First-principles data

We ran DFT (PBEsol) on Gd2TiN3 (Immm) and found that its volume is 12.8 Å3/atom.